Simulation summary

Crystal & Space group & Theory & Result \\
\hline
Cu1 F6 Fr1 Ga1 & #74 & r²SCAN shifted to the HSE06 gap & direct absorption edge (α = 1 μm⁻¹) 4.67 eV; calculated optical absorption onset relative to E$_g$ 0.15 eV; direct absorption edge (α = 10 μm⁻¹) 6.20 eV; direct optical absorption coefficient α at λ = 589 nm 0.00 per μm; ideal solar conversion efficiency of a 0.5 micron thick PV cell without phonon-assisted absorption 0.0 % \\
Cl6 Cu4 F1 V1 & #8 & r²SCAN+U & magnetic moment per atom 0.00 μB per atom \\
CrPO4·H2O & C2/c & r²SCAN+U & average chromium spin moment with its induced spin polarisation included 3 Bohr magnetons \\
Sn2 Te3 & #2 & r²SCAN+rVV10 & elastic stiffness constant C$_{44}$ 12.7 GPa; elastic stiffness constant C$_{55}$ 14.1 GPa; elastic stiffness constant C$_{66}$ 4.5 GPa; elastic stiffness constant C$_{14}$ 1.6 GPa; elastic stiffness constant C$_{15}$ -0.7 GPa; elastic stiffness constant C$_{16}$ 1.9 GPa \\
Ca3 Ga1 N3 & #14 & r²SCAN shifted to the HSE06 gap & 589 nm refractive index for polarization 32° off the c-axis 2.40; 589 nm refractive index along an indicatrix axis inclined at 36° to a 2.43; RI at 589 nm (along b) 2.43 \\
Ca3LaPd2 & Pmc21 & DFT-r2SCAN & worst-axis resistivity scaling figure of merit ρ$_0$ × λ 40.4 ×10⁻¹⁶ Ω m² \\
Cu1 F6 Li1 Tl1 & #15 & r²SCAN+U & principal EFG component V$_{zz}$ at the Cu site 29.0 ×10²¹ V/m²; Cu quadrupolar asymmetry parameter η$_Q$ 0.04; Cu quadrupolar coupling constant C$_Q$ (absolute value) 154 MHz; highest-frequency Cu NQR line 77.2 MHz \\
TiPdGe & Pnma & DFT-r2SCAN & bulk modulus B$_0$ 165 GPa \\
Nb1 O4 Sb1 & #8 & r²SCAN shifted to the HSE06 gap & direct absorption edge (α = 1 μm⁻¹) 4.44 eV; calculated optical absorption onset relative to E$_g$ 0.86 eV; direct absorption edge (α = 10 μm⁻¹) 4.50 eV; direct optical absorption coefficient α at λ = 589 nm 0.00 per μm; ideal solar conversion efficiency of a 0.5 micron thick PV cell without phonon-assisted absorption 0.0 % \\
C$_8$H$_7$FO$_3$ & #5 & r²SCAN+rVV10 & convex hull distance ΔE$_{hull}$ 234 meV per atom; E$_{coh}$ 5.06 eV/atom; ρ$_{calc}$ 1.57 g/cc \\
Li1 S4 Sc1 Te1 & #74 & r²SCAN shifted to the HSE06 gap & calculated optical absorption onset relative to E$_g$ 0.82 eV; direct absorption edge (α = 10 μm⁻¹) 2.20 eV; direct optical absorption coefficient α at λ = 589 nm 3.0 per μm; ideal solar conversion efficiency of a 0.5 micron thick PV cell without phonon-assisted absorption 11.3 % \\
CoBrF & C2/m & r²SCAN+U+rVV10 & electron effective mass along the b axis 8.3 m₀ \\